Simulation summary

## rhombohedral Tl3SbS3 [R3m], neutral point defect V_Sb, 28-atom supercell
r2SCAN results
average outward relaxation of the first-neighbor shell around the defect: 1.076 Å
largest displacement of a host atom: 1.224 Å

## HfVO4 [Cmmm], neutral O vacancy (next to 2 Hf and 1 V), 24-atom cell
PBEsol results
average outward relaxation of the first-neighbor shell around the defect: 0.123 Å
largest displacement of a host atom: 0.229 Å

## 3R-GaSe, neutral point defect V_Ga (site 2 of 2), biaxial ε_∥ = -1.5% on (0001), 28 atoms/cell
PBE+D3(BJ) results
average outward relaxation of the first-neighbor shell around the defect: -0.370 Å
largest displacement of a host atom: 1.277 Å

## monoclinic Ge2BiSb3Te8 [Pm], neutral point defect Sb_Ge (site 1 of 2), 28-atom supercell
rev-vdW-DF2 results
average outward relaxation of the first-neighbor shell around the defect: 0.096 Å
largest displacement of a host atom: 0.135 Å

## ZrSnC2 [P3m1], neutral C vacancy (site 4 of 8), 48-atom cell
PBE results
average outward relaxation of the first-neighbor shell around the defect: 0.004 Å
largest displacement of a host atom: 0.055 Å

## trigonal In2Al4NAs5 [P3m1], neutral point defect In_Al (site 2 of 4), 36-atom supercell
PBEsol results
average outward relaxation of the first-neighbor shell around the defect: 0.139 Å
largest displacement of a host atom: 0.166 Å

## tetragonal In2GaAs3 [I-4m2], neutral point defect V_Ga, 30-atom supercell
PBEsol results
average outward relaxation of the first-neighbor shell around the defect: -0.262 Å
largest displacement of a host atom: 0.275 Å

## rhombohedral ordered ScIn0.5Al0.5O3 [R3], neutral point defect In_Sc (site 1 of 2), 40-atom supercell
PBEsol results
average outward relaxation of the first-neighbor shell around the defect: 0.046 Å
largest displacement of a host atom: 0.064 Å

## trigonal MgGe2Br6 [P-3m1], neutral point defect Mg_Ge, 36-atom supercell
rVV10 results
average outward relaxation of the first-neighbor shell around the defect: -0.132 Å
largest displacement of a host atom: 0.133 Å

## orthorhombic NbRuCuAl [Pmmm], neutral point defect Cu_Nb, 32-atom supercell
r2SCAN results
average outward relaxation of the first-neighbor shell around the defect: -0.031 Å
largest displacement of a host atom: 0.091 Å

## ZnS [Cm], neutral Zn vacancy (site 6 of 7), 42-atom cell
PBEsol results
average outward relaxation of the first-neighbor shell around the defect: -0.086 Å
largest displacement of a host atom: 0.122 Å

## rhombohedral ordered Zr0.5Ti0.5N [R-3m], neutral point defect V_N (next to 6 Zr), 32-atom supercell
PBEsol results
average outward relaxation of the first-neighbor shell around the defect: 0.041 Å
largest displacement of a host atom: 0.041 Å